First-principles data

Q: What does r²SCAN give for Al migration along the hcp Ru (11-22)[1-100] symmetric tilt GB (remark: this method missed its lab check)?
A: The vacancy-mediated migration barrier of substitutional Al on Ru sites along [1-100], as an Al–vacancy pair is 1.93 eV and the vacancy-mediated migration barrier of substitutional Al on Ru sites along [11-2-3], as an Al–vacancy pair is 1.44 eV.